DFT-r2SCAN predicts that a (001) slab of popovite (Cu5O2(AsO4)2) has a surface energy of 0.67 J/m².

DFT-r2SCAN gives the (102) surface of AgGaTeSe (space group I212121) a surface energy of 0.32 J/m².

DFT-r2SCAN gives a (115) slab of tantalum niobium boride (Ta3Nb2B6) (space group Amm2) a surface energy of 3.18 J/m².

DFT-r2SCAN gives the (01-18) surface of Sc2TeS (space group R3m) a surface energy of 0.82 J/m².

DFT-r2SCAN gives a (20-1) slab of Lu-Mn-Sn compound Lu2MnSn2 (space group C2/m) a surface energy of 0.91 J/m².

r2SCAN+rVV10 gives a (011) slab of mercury bismuth antimonide (Hg3Bi4Sb2) (space group P-1) a surface energy of 0.44 J/m².

DFT-r2SCAN predicts that a (001) slab of Cu-Al compound Cu3Al (space group Pmmn) has a surface energy of 1.45 J/m².

DFT-r2SCAN predicts that a (310) slab of molybdenum manganese boride (Mo2MnB2) (space group P4/mbm) has a surface energy of 3.20 J/m².

r2SCAN+U predicts that the (100) surface of SrV2O6 (space group Pnma) has a surface energy of 0.60 J/m².

DFT-r2SCAN gives a (001) slab of Fe-Cu-Zn compound FeCuZn (space group P4/nmm) a surface energy of 1.65 J/m².

DFT-r2SCAN predicts that a (111) slab of strontium niobium oxide (SrNbO3) (space group Pnma) has a surface energy of 1.50 J/m².

DFT-r2SCAN predicts that TlCu2Se2S (100) (space group Cmc2_1) has a surface energy of 0.34 J/m².

r2SCAN+rVV10 gives beta-BiI (40-1) a surface energy of 0.16 J/m².

DFT-r2SCAN predicts that the (112) surface of Pd5Au2Sn (space group I4/mmm) has a surface energy of 1.45 J/m².

DFT-r2SCAN gives YMn2GeSi (116) (space group I4mm) a surface energy of 1.28 J/m².

DFT-r2SCAN predicts that a (010) slab of Fe-Pd-Pt compound FePd4Pt5 (space group Cmmm) has a surface energy of 1.74 J/m².

r2SCAN+U gives the (001) surface of orthorhombic LaFeO3 (space group Pnma) a surface energy of 1.26 J/m².

DFT-r2SCAN gives Ca3PCl3 perovskite (100) a surface energy of 0.40 J/m².

r2SCAN+rVV10 gives P2O3F4 (011) (space group Pcca) a surface energy of 0.16 J/m².

DFT-r2SCAN predicts that a (10-13) slab of thallium yttrium sulfide (TlY4S3) (space group P6_3/mmc) has a surface energy of 0.93 J/m².

DFT-r2SCAN gives a (01-12) slab of Fe-Co-Al compound Fe4CoAl (space group P3m1) a surface energy of 2.35 J/m².

r2SCAN+rVV10 gives a (221) slab of Th-Cu-Sn compound Th2Cu2Sn (space group P4/mbm) a surface energy of 1.48 J/m².

DFT-r2SCAN gives a (11-21) slab of zirconium tantalum boride (ZrTa2B6) (space group P6/mmm) a surface energy of 2.02 J/m².

DFT-r2SCAN gives Tl2HgSiSe4 (310) (space group I-42m) a surface energy of 0.21 J/m².

DFT-r2SCAN predicts that the (10-11) surface of PrRhIn (space group P-62m) has a surface energy of 1.18 J/m².

DFT-r2SCAN predicts that the (10-17) surface of ilmenite-type CuVO3 (space group R-3) has a surface energy of 0.62 J/m².

DFT-r2SCAN predicts that a (101) slab of copper vanadium oxide (Cu2VO5) (space group Pnnm) has a surface energy of 0.47 J/m².

DFT-r2SCAN predicts that a (010) slab of cobalt gallium germanide (Co3Ga2Ge2) (space group Immm) has a surface energy of 1.27 J/m².

DFT-r2SCAN gives the (213) surface of MoZnAl2 (space group I4/mmm) a surface energy of 2.13 J/m².

DFT-r2SCAN gives the (105) surface of Zr2Zn (space group I4/mmm) a surface energy of 1.76 J/m².

DFT-r2SCAN predicts that Th3GeSi (221) (space group Cmmm) has a surface energy of 1.29 J/m².

DFT-r2SCAN gives a (001) slab of La-Ti-Ir compound LaTi2Ir2 (space group I4/mmm) a surface energy of 1.52 J/m².